Computed values

- bixbyite gallium sesquioxide: r2SCAN meta-GGA (remark: doubtful) hole mass (harmonic mean over directions) 1.924 m_e
- Cs2CdPbBr6 (Fm-3m): GGA-PBE hole mass (harmonic mean over directions) 0.529 m_e
- γ-Ge3N4 (Fd-3m), +1% uniaxial strain along [110]: DFT-LDA (remark: doubtful) hole mass (harmonic mean over directions) 0.818 m_e
- YGa3O6 (R3), -1% biaxial strain in the (0001) plane: GGA-PBE (remark: doubtful) hole mass (harmonic mean over directions) 2.947 m_e
- ordered Ge0.25Si0.75O2 (C2/m): GGA-PBE hole mass (harmonic mean over directions) 1.299 m_e
- MgSn2O5 (Cmcm): GGA-PBE (remark: doubtful) hole mass (harmonic mean over directions) 1.753 m_e
- AlSb (aluminium antimonide): PW91 hole mass (harmonic mean over directions) 0.173 m_e; vs experimental value: hole mass 0.4 m_e (zincblende, 300 K)
- HfZr2SnO8 (C222): GGA-PBEsol (remark: doubtful) hole mass (harmonic mean over directions) 2.595 m_e
- SnGeSTe (R3m): SCAN (remark: doubtful) hole mass (harmonic mean over directions) 0.134 m_e
- ordered InGa0.5Al0.5O3 (Cm): DFT-LDA (remark: doubtful) hole mass (harmonic mean over directions) 2.012 m_e
- Sc2GaAl3N6 (Cm): GGA-PBEsol hole mass (harmonic mean over directions) 0.545 m_e
- ordered Ba0.5Ca0.5SnO3 (P4/mmm): mBJ (remark: doubtful) hole mass (harmonic mean over directions) 1.348 m_e
- InGaSSe (R3m), +3% uniaxial strain along [11-20], other dimensions held: r²SCAN+rVV10 hole mass (harmonic mean over directions) 0.299 m_e
- InGaAlP3 (Imm2): MS2 hole mass (harmonic mean over directions) 0.269 m_e
- ordered In2S2.5Se0.5 (C2): DFT-LDA (remark: doubtful: the gap is so narrow that the bands may be inverted) hole mass (harmonic mean over directions) 0.644 m_e
- Tl3BiF6 (Fm-3m): GGA-PBEsol hole mass (harmonic mean over directions) 0.390 m_e
- 3C-SiC (F-43m): GGA-PBEsol hole mass (harmonic mean over directions) 0.491 m_e, shear modulus (Hill average) 187.1 GPa, Young's modulus (Hill average) 437.8 GPa, elastic constant C11 389.1 GPa, elastic constant C12 137.0 GPa; vs experimental value: hole mass 0.45 m_e (3C), shear modulus 168.3 GPa (β, cubic), Young's modulus 470 GPa (sphalerite), C11 390 GPa (cubic), C12 142 GPa (cubic)
- ScInSi2O7 (C2), -1% biaxial strain in the (010) plane: r²SCAN+rVV10 hole mass (harmonic mean over directions) 2.274 m_e
- Sn3S4Se2, 2D slab: GLLB-SC hole mass (harmonic mean over directions) 0.527 m_e
- Li2VNbO6 (P4/m): GGA-PBEsol hole mass (harmonic mean over directions) 1.780 m_e
- cubic rubidium triiodoplumbate (Pm-3m), on the lattice of CsPbI3: r2SCAN meta-GGA hole mass (harmonic mean over directions) 0.155 m_e
- KLaTi2O6 (Fm-3m): AM05 (remark: doubtful) hole mass (harmonic mean over directions) 1.219 m_e
- YSc2Al2N5 (R3m): r2SCAN meta-GGA hole mass (harmonic mean over directions) 0.426 m_e
- rhombohedral germanium(II) telluride, +1.5% biaxial strain in the (0001) plane, other dimensions held: revPBE hole mass (harmonic mean over directions) 0.359 m_e, energy relative to the unstrained cell 4.221 meV/atom, mean in-plane stress, positive in tension 1.362 GPa; vs experimental value: GeTe (R3m): hole mass 0.3 m_e (2e+20 carriers per cm³, density-of-states)
- ZrMo2O8 (zirconium(IV) molybdate), 2D slab, +1% biaxial strain in its plane: GGA-PBE (remark: doubtful) hole mass (harmonic mean over directions) 5.732 m_e
- SrGeO3 (strontium metagermanate) (R32): DFT-LDA (remark: doubtful) hole mass (harmonic mean over directions) 2.211 m_e
- PbSi4C5 (I-4): GGA-PBE hole mass (harmonic mean over directions) 0.494 m_e
- Zn3SSe2 (Cmc21), -4.5% biaxial strain in the (100) plane: GLLB-SC hole mass (harmonic mean over directions) 0.379 m_e
- H2TaNbO6 (R3): GGA-PBE hole mass (harmonic mean over directions) 1.029 m_e
- ScSr2TaO6 (Pmm2): GGA-PBEsol (remark: doubtful) hole mass (harmonic mean over directions) 1.434 m_e
- ordered Ge2.5Sn0.5N4 (R-3m): GGA-PBEsol (remark: doubtful) hole mass (harmonic mean over directions) 0.813 m_e
- natisite-type lithium titanosilicate, +1.5% biaxial strain in the (001) plane, other dimensions held: GGA-PBEsol hole mass (harmonic mean over directions) 1.512 m_e, energy relative to the unstrained cell 3.883 meV/atom, mean in-plane stress, positive in tension 4.536 GPa